{"compound": "Al3Ru2", "space_group": "I4/mmm, #139", "system": "interstitial Ar atom, under 1 bar of Ar, if no compound forms", "method": "DFT-r2SCAN", "remark": "not checked against measurements; the small cell strains the interstitial, raising its energy", "common logarithm of the equilibrium Ar-to-host atom ratio in solid solution at 100 °C": -157.8, "common logarithm of the equilibrium Ar-to-host atom ratio in solid solution at 400 °C": -90.8, "common logarithm of the equilibrium Ar-to-host atom ratio in solid solution at 800 °C": -59.6}
{"compound": "trimolybdenum silicide (Mo3Si)", "space_group": "Pm-3n, #223", "system": "interstitial Ar atom, under 1 bar of Ar, if no compound forms", "method": "DFT-r2SCAN", "remark": "not checked against measurements; the small cell strains the interstitial, raising its energy", "common logarithm of the equilibrium Ar-to-host atom ratio in solid solution at 100 °C": -194.7, "common logarithm of the equilibrium Ar-to-host atom ratio in solid solution at 400 °C": -111.1, "common logarithm of the equilibrium Ar-to-host atom ratio in solid solution at 800 °C": -72.4}
{"compound": "tantalum nitride (TaN)", "space_group": "P-6m2, #187", "system": "interstitial Ar atom, Ar takes a site of N and pushes that atom out, under 1 bar of Ar, if no compound forms", "method": "DFT-r2SCAN", "remark": "not checked against measurements; the small cell strains the interstitial, raising its energy; a lower, broken-up form of the interstitial isn't counted", "common logarithm of the equilibrium Ar-to-host atom ratio in solid solution at 100 °C": -238.1, "common logarithm of the equilibrium Ar-to-host atom ratio in solid solution at 400 °C": -135.1, "common logarithm of the equilibrium Ar-to-host atom ratio in solid solution at 800 °C": -87.3}
{"compound": "dinickel silicide (Ni2Si)", "space_group": "Pnma, #62", "system": "interstitial Ar atom, Ar takes a site of Si and pushes that atom out, under 1 bar of Ar, if no compound forms", "method": "DFT-r2SCAN", "remark": "not checked against measurements; the whole cell distorts with the interstitial, so it may depend much on the cell's size; the small cell strains the interstitial, raising its energy", "common logarithm of the equilibrium Ar-to-host atom ratio in solid solution at 100 °C": -157.7, "common logarithm of the equilibrium Ar-to-host atom ratio in solid solution at 400 °C": -90.4, "common logarithm of the equilibrium Ar-to-host atom ratio in solid solution at 800 °C": -59.2}
{"compound": "W", "space_group": "Im-3m", "system": "Ar trapped at a vacancy, vacancies in equilibrium, under 1 bar of Ar, if no compound forms", "method": "PBEsol on rescaled r2SCAN geometries", "remark": "not checked against measurements", "common logarithm of the equilibrium Ar-to-host atom ratio in solid solution at 100 °C": -127.2, "common logarithm of the equilibrium Ar-to-host atom ratio in solid solution at 400 °C": -73.3, "common logarithm of the equilibrium Ar-to-host atom ratio in solid solution at 800 °C": -48.2}